B4 N3 P1 (space group P-43m) by PET-MAD-S 1.6 (machine-learned potential) → K_0 271 GPa
Al1 Bi1 Ga3 Sb3 (space group Pmm2) by DFT-PBEsol → K_0 49 GPa
C1 N4 Ti5 (space group Immm) by SevenNet-0 (machine-learned potential) → K_0 285 GPa
La3YTa2Nb2O16 (space group C2) by MACE-MPA-0 (machine-learned potential) → K_0 121 GPa
Ge1 Si14 Sn1 (space group R3) by SevenNet-0 (machine-learned potential) → K_0 64 GPa
Ge1 Si3 (space group P-4m2) by MACE-MPA-0 (machine-learned potential) → K_0 80 GPa
MgZn4O5 (magnesium zinc oxide) (space group Imm2) by DFT-PBEsol → K_0 139 GPa
antifluorite potassium sulfide by PET-OMat-S+D3(BJ) (machine-learned potential) → K_0 21 GPa
VNiSi (vanadium nickel silicide) (space group F-43m) by MACE-MPA-0 (machine-learned potential) → K_0 168 GPa
Mg4CdS5 (magnesium cadmium sulfide) (space group R3m) by DFT-PBE → K_0 55 GPa
MnPdTe2 (manganese palladium telluride) (space group P-3m1) by MACE-MPA-0 (machine-learned potential) → K_0 47 GPa
Co2Pd2Ag5Sn3 intermetallic (space group P3m1) by MACE-MPA-0 (machine-learned potential) → K_0 91 GPa
In2GaBAl4N8 (space group Cm) by PET-OMAD-S (machine-learned potential) → K_0 183 GPa
Al3 As3 In1 P1 (space group Amm2) by DFT-PBEsol → K_0 71 GPa
NaLiSc2Te4 (space group P4/mmm) by DFT-PBE → K_0 46 GPa
CdZn4S5 (cadmium zinc sulfide) (space group I-4m2) by Stillinger-Weber (force field) → K_0 75 GPa